formula & case & method & remark & initial-state In 1s core-level binding energy shift relative to the In average in the defect-free film [eV] & In 1s BE shift (initial state only, same atom, defective minus pristine) [eV] \\
\hline
amorphous InGaZnO4 (cooled at 270 K/ps) & In atom (bonded to 5 O; 3.93 Å from the defect) at an O vacancy (charge +2; the missing O was bonded to 1 In, 1 Ga and 2 Zn; nearest metals Ga at 2.2 Å, In at 2.4 Å, Zn at 2.7 Å, Zn at 2.9 Å and Ga at 3.3 Å) & r2SCAN & not checked against measurements; a learned potential made the glass; without the cell's charged background, about 0.2 eV higher per unit of positive charge; with the core hole its sign may differ & -0.23 & 0.11 \\
non-crystalline In-Ga oxide of metal composition In:Ga = 3:1 & In atom (bonded to 5 O; to 6 O without the defect; 2.45 Å from the defect) at an O vacancy (charge 0; the missing O was bonded to 3 In and 1 Ga; nearest metals Ga at 1.5 Å, In at 1.8 Å, In at 2.4 Å, In at 3.3 Å and Ga at 3.3 Å) & r2SCAN & not checked against measurements; a learned potential made the glass; with the core hole its sign may differ & -0.12 & 0.16 \\
amorphous oxide with a metal composition of In:Ga:Zn = 2:2:1 & In atom (with a share of the trapped electrons; neighbours O at 2.11, 2.17 and 2.19 Å; nearest metal In at 2.91 Å; 3.69 Å from the defect) at interstitial H (charge -1; as a hydroxyl; nearest metals Zn at 2.5 Å, Ga at 2.5 Å, In at 2.8 Å, Zn at 2.8 Å and In at 3.0 Å) & r2SCAN & not checked against measurements; a learned potential made the glass; metals trap two of the electrons, and in HSE06 such forms are almost never as stable as charge +1; without the cell's charged background, about 0.2 eV higher per unit of positive charge; with the core hole its sign may differ & 0.45 & 0.27 \\
amorphous oxide with a metal composition of In:Ga:Zn = 5:1:3 & In atom (bonded to 5 O; to 6 O without the defect; 2.89 Å from the defect) at interstitial H (charge -1; as H on metal; nearest metals Zn at 1.7 Å, In at 1.9 Å, In at 2.9 Å, Zn at 3.1 Å and In at 3.5 Å) & r2SCAN & not checked against measurements; a learned potential made the glass; usually not the lowest form at this charge; includes a lasting rearrangement of the glass; without the cell's charged background, about 0.2 eV higher per unit of positive charge; with the core hole its sign may differ & 0.04 & 0.40 \\
amorphous oxide with a metal composition of In:Ga:Zn = 2:1:1 & In atom (bonded to 5 O; 3.79 Å from the defect) at interstitial H (charge -1; as a hydroxyl; nearest metals Ga at 2.4 Å, Zn at 2.6 Å, Ga at 2.6 Å, Ga at 2.6 Å and In at 2.9 Å) & r2SCAN & not checked against measurements; a learned potential made the glass; the structure isn't a minimum in HSE06; metals trap two of the electrons, and in HSE06 such forms are almost never as stable as charge +1; includes a lasting rearrangement of the glass; without the cell's charged background, about 0.2 eV higher per unit of positive charge; with the core hole its sign may differ & 0.04 & -0.06 \\
non-crystalline In₂O₃ & In atom (bonded to 5 O; to 6 O without the defect; 2.55 Å from the defect) at an O vacancy (charge +2; the missing O was bonded to 4 In; nearest metals In at 2.0 Å, In at 2.4 Å, In at 2.5 Å, In at 2.7 Å and In at 3.2 Å) & r2SCAN & not checked against measurements; a learned potential made the glass; includes a lasting rearrangement of the glass; without the cell's charged background, about 0.2 eV higher per unit of positive charge; with the core hole its sign may differ & -0.02 & -0.02 \\
amorphous oxide with a metal composition of In:Ga:Zn = 4:1:1 & In atom (bonded to 6 O; 3.21 Å from the defect) at an O vacancy holding two H (charge +2; as one H on metal and a hydroxyl; the missing O was bonded to 4 In; nearest metals In at 2.1 Å, In at 2.2 Å, In at 2.3 Å, In at 2.7 Å and In at 3.6 Å) & r2SCAN & not checked against measurements; a learned potential made the glass; includes a lasting rearrangement of the glass; without the cell's charged background, about 0.2 eV higher per unit of positive charge; with the core hole its sign may differ & 0.05 & 0.11 \\
non-crystalline In-Ga oxide of metal composition In:Ga = 1:1 & In atom (bonded to 7 O; to 6 O without the defect; 3.94 Å from the defect) at an O vacancy (charge 0; the missing O was bonded to 3 In and 1 Ga; nearest metals Ga at 1.7 Å, In at 2.0 Å, In at 2.5 Å, In at 2.7 Å and In at 3.2 Å) & r2SCAN & not checked against measurements; a learned potential made the glass; it may ionize in a larger cell; with the core hole its sign may differ & 0.51 & 0.07 \\
non-crystalline In-Zn oxide of metal composition In:Zn = 1:1 & In atom (bonded to 4 O; to 5 O without the defect; 2.71 Å from the defect) at an O vacancy (charge +2; the missing O was bonded to 3 In and 1 Zn; nearest metals Zn at 2.1 Å, In at 2.2 Å, In at 2.5 Å, In at 2.7 Å and Zn at 3.4 Å) & r2SCAN & not checked against measurements; a learned potential made the glass; without the cell's charged background, about 0.2 eV higher per unit of positive charge; with the core hole its sign may differ & 0.28 & 0.23 \\
amorphous oxide with a metal composition of In:Ga:Zn = 5:1:6 & In atom (bonded to 4 O and 1 H; to 5 O without the defect; 2.00 Å from the defect) at an O vacancy holding one H (charge -1; as H on metal; the missing O was bonded to 2 In and 2 Zn; nearest metals Zn at 1.9 Å, In at 2.1 Å, In at 2.1 Å, Zn at 2.5 Å and In at 3.2 Å) & r2SCAN & not checked against measurements; a learned potential made the glass; it may ionize in a larger cell; metals trap two of the electrons, and in HSE06 such forms are almost never as stable as charge +1; without the cell's charged background, about 0.2 eV higher per unit of positive charge; with the core hole its sign may differ & 0.90 & 0.58 \\
amorphous oxide with a metal composition of In:Ga:Zn = 2:1:3 & In atom (with a share of the trapped electrons; neighbours O at 2.08, 2.21, 2.26, 2.28 and 2.37 Å; nearest metal Ga at 2.80 Å; 1.86 Å from the defect) at an O vacancy (charge 0; the missing O was bonded to 1 In, 1 Ga and 2 Zn; nearest metals Ga at 1.7 Å, In at 1.9 Å, Zn at 2.0 Å, Zn at 2.6 Å and Ga at 2.8 Å) & r2SCAN & not checked against measurements; a learned potential made the glass; it may ionize in a larger cell; with the core hole its sign may differ & -0.03 & 0.21 \\
amorphous In-Ga-Zn oxide (In:Ga:Zn = 1:1:4) & In atom (bonded to 5 O; 3.91 Å from the defect) at an O vacancy (charge 0; the missing O was bonded to 1 In, 1 Ga and 1 Zn; nearest metals Ga at 1.4 Å, Zn at 1.5 Å, In at 2.8 Å, Ga at 3.3 Å and Zn at 3.5 Å) & r2SCAN & not checked against measurements; a learned potential made the glass; with the core hole its sign may differ & -0.08 & -0.15 \\
non-crystalline In-Zn oxide of metal composition In:Zn = 5:1 & In atom (bonded to 6 O; 2.58 Å from the defect) at interstitial H (charge -1; as a hydroxyl; nearest metals In at 2.6 Å, In at 2.7 Å, In at 2.8 Å, In at 2.9 Å and In at 2.9 Å) & r2SCAN & not checked against measurements; a learned potential made the glass; it may ionize in a larger cell; metals trap two of the electrons, and in HSE06 such forms are almost never as stable as charge +1; includes a lasting rearrangement of the glass; without the cell's charged background, about 0.2 eV higher per unit of positive charge; with the core hole its sign may differ & 0.04 & 0.03 \\
amorphous oxide with a metal composition of In:Ga:Zn = 10:1:1 & In atom (bonded to 5 O; 2.67 Å from the defect) at interstitial H (charge -1; as H on metal; nearest metals In at 1.8 Å, In at 2.7 Å, In at 2.7 Å, In at 3.1 Å and In at 3.1 Å) & r2SCAN & not checked against measurements; a learned potential made the glass; usually not the lowest form at this charge; without the cell's charged background, about 0.2 eV higher per unit of positive charge; with the core hole its sign may differ & 0.00 & 0.08 \\
non-crystalline In-Zn oxide of metal composition In:Zn = 1:3 & In atom (bonded to 4 O; to 5 O without the defect; 2.62 Å from the defect) at an O vacancy (charge +2; the missing O was bonded to 4 In; nearest metals In at 2.2 Å, In at 2.5 Å, In at 2.6 Å, In at 2.6 Å and Zn at 2.9 Å) & r2SCAN & not checked against measurements; a learned potential made the glass; without the cell's charged background, about 0.2 eV higher per unit of positive charge; with the core hole its sign may differ & 0.73 & 0.47 \\
non-crystalline In-Ga oxide of metal composition In:Ga = 1:2 & In atom (bonded to 6 O; 3.72 Å from the defect) at interstitial H (charge -1; as a hydroxyl; nearest metals In at 2.6 Å, In at 2.8 Å, Ga at 2.9 Å, Ga at 3.0 Å and Ga at 3.4 Å) & r2SCAN & not checked against measurements; a learned potential made the glass; metals trap two of the electrons, and in HSE06 such forms are almost never as stable as charge +1; without the cell's charged background, about 0.2 eV higher per unit of positive charge; with the core hole its sign may differ & -0.02 & -0.33 \\
amorphous oxide with a metal composition of In:Ga:Zn = 3:1:1 & In atom (bonded to 5 O; 3.15 Å from the defect) at interstitial H (charge -1; as a hydroxyl; nearest metals In at 2.5 Å, Zn at 2.7 Å, In at 2.7 Å, In at 2.8 Å and In at 3.1 Å) & r2SCAN & not checked against measurements; a learned potential made the glass; it may ionize in a larger cell; metals trap two of the electrons, and in HSE06 such forms are almost never as stable as charge +1; includes a lasting rearrangement of the glass; without the cell's charged background, about 0.2 eV higher per unit of positive charge; with the core hole its sign may differ & -0.11 & 0.07 \\
amorphous In-Ga-Zn oxide (In:Ga:Zn = 1:3:2) & In atom (bonded to 5 O; to 6 O without the defect; 2.53 Å from the defect) at an O vacancy (charge +2; the missing O was bonded to 1 In, 1 Ga and 1 Zn; nearest metals Zn at 2.4 Å, In at 2.5 Å, Ga at 2.8 Å, Zn at 3.1 Å and Zn at 3.3 Å) & r2SCAN & not checked against measurements; a learned potential made the glass; without the cell's charged background, about 0.2 eV higher per unit of positive charge; with the core hole its sign may differ & 0.14 & 0.09 \\
amorphous oxide with a metal composition of In:Ga:Zn = 3:1:2 & In atom (bonded to 5 O; 3.24 Å from the defect) at an O vacancy (charge +2; the missing O was bonded to 3 In and 1 Zn; nearest metals In at 2.4 Å, In at 2.4 Å, In at 2.4 Å, Zn at 2.9 Å and In at 3.2 Å) & r2SCAN & not checked against measurements; a learned potential made the glass; without the cell's charged background, about 0.2 eV higher per unit of positive charge; with the core hole its sign may differ & 0.04 & -0.10 \\